First-principles data

Task: estimate the HSE12s result for Ga4As2BiP in I-4 (+0.8% biaxial strain in the (110) plane).
Answer: calculated Eg 0.64 eV